Q: What does optB88-vdW//rev-vdW-DF2 give for the reaction Ni(CH3C(O)CHC(CH2)O)(acac)* → Ni(acac)* + CH3C(O)CHC(CH2)O* on Ni/Si-terminated NiSi(010) (axes b < a < c) (acac: acetylacetonate) (remark: the same calculation in rev-vdW-DF2 missed its lab check; the surface itself rearranges; a lower path, on which other bonds change too, may exist)?
A: The E_a from the adsorbed reactant is 0.38 eV.

Q: What does optB88-vdW//rev-vdW-DF2 give for HBr* → Br* + H* on Br-precovered Mo(321) (7.2 Br atoms/nm²) (A = 1.11 nm²) (remark: the same calculation in rev-vdW-DF2 missed its lab check on clean surfaces' barriers; the saddle is mainly another motion than the bond's breaking)?
A: The E_a from the adsorbed reactant is 0.15 eV and the reverse barrier referenced to the products adsorbed separately is 2.23 eV.

Q: What does optB88-vdW//rev-vdW-DF2 give for HCOOH* → HCO* + OH* on CO-precovered Ir(211) (9.1 CO/nm²) (A = 1.09 nm²) (remark: the same calculation in rev-vdW-DF2 missed its lab check on clean surfaces' barriers)?
A: The E_a from the adsorbed reactant is 1.22 eV, the reverse barrier referenced to the products adsorbed separately is 0.67 eV, the TS energy vs. gas-phase reactant is 0.54 eV and the transition-state energy relative to that on the clean surface, both referenced to the gas phase is 1.19 eV.

Q: What does rev-vdW-DF2 give for HCOOH* → HCO* + OH* on CO-precovered Rh(211) (9.4 CO/nm²) (A = 1.07 nm²) (remark: this method missed its lab check on clean surfaces' barriers)?
A: The E_a from the adsorbed reactant is 1.77 eV, the reverse barrier referenced to the products adsorbed separately is 1.31 eV, the TS energy vs. gas-phase reactant is 1.01 eV and the transition-state energy relative to that on the clean surface, both referenced to the gas phase is 1.36 eV.